According to transition-state theory on optB88-vdW//r²SCAN+rVV10, the reaction O-[C3H9Si]* + HfCp(OMe)3 → O-Hf(C5H5)(OMe)2* + [C3H9Si]OMe (HfCp(OMe)3 = (cyclopentadienyl)trimethoxohafnium) at a full inhibitor layer of (dimethylamino)trimethylsilane (bound by SiMe3(NMe2) + H* → SiC3H9* + C2H7N; 2.5 per nm²) on a-HfO2 slab with 6.7 surface OH per nm² (1.19 nm² cell, gas at 10 Pa) (remark: not checked against measurements; from a constrained structure, not a true saddle; one patch of a glass that a learned potential made; the separated products may be too high; with estimated vibrations) has a log10 of the net rate per site in s⁻¹, ignoring competing reactions (150 °C) of -10.0, a log10 of the net rate per site in s⁻¹, ignoring competing reactions (250 °C) of -9.5 and a log10 of the net rate per site in s⁻¹, ignoring competing reactions (350 °C) of -9.1.

At the transition-state theory on r²SCAN+rVV10 level, the reaction CCTBA → Co2(CO)5(C6H10)* + CO (CCTBA = dicobalt hexacarbonyl tert-butylacetylene) at a full inhibitor layer of (dimethylamino)trimethylsilane (bound by SiMe3(NMe2) + H* → SiC3H9* + C2H7N; 2.8 per nm²), less one molecule per cell, on a-SiO2 slab with 4.1 surface OH per nm² (1.45 nm² cell, gas at 10 Pa) (remark: not checked against measurements; from a constrained structure, not a true saddle; one patch of a glass that a learned potential made; the slab has a lower form; with estimated vibrations) shows a log10 of the net rate per site in s⁻¹, ignoring competing reactions (150 °C) of -10.5, a log10 of the net rate per site in s⁻¹, ignoring competing reactions (250 °C) of -8.6 and a log10 of the net rate per site in s⁻¹, ignoring competing reactions (350 °C) of -7.3.